According to r2SCAN+rVV10, the (010) surface of Sc3Sb2Te (Immm) (ending in Sc3Sb2Te over Sc3Sb2Te) has a work function φ of 3.6 eV.

At the HSE06 level, a random alloy of GeS0.625Se0.375 (Pnma) shows a calculated energy gap of 1.6 eV.

According to r2SCAN with HSE06 band edges, Er$_{Zn}$ in Zn$_2$Ge$_2$AsP$_3$ (C2, no. 5) (in the growth that favours it most) has a defect formation energy at mid-gap of 2.63 eV.

At the HSE06 level, a nearest-neighbor Be$_{Al}$–H$_{i}$ pair in wurtzite AlN (P6$_3$mc, no. 186) shows a defect magnetic moment μ in the q = 0 state of 0 μ_B and a defect magnetic moment μ in the q = -2 state of 0 μ_B.